Simulation summary

alpha-cristobalite SiO2 (101) surface carrying 4.9 × 10¹⁴ single silanols/cm², band of the O-H stretch of OH bonded to Si (one mode per cell) at the reacting site after the step Sn-O-H* + HfCl4 → Sn-O-HfCl3* + HCl (earlier: SnCl4 binds at O-H and loses Cl as HCl, then H2O replaces the grafted group's Cl with OH, releasing HCl (three times)), 1.6 nm² surface cell
functional: DFT (PBEsol)
remark: not checked against measurements; the product may have lower forms; rough, from few k-points
infrared intensity per cell, sum of the two in-plane polarizations: 330 km/mol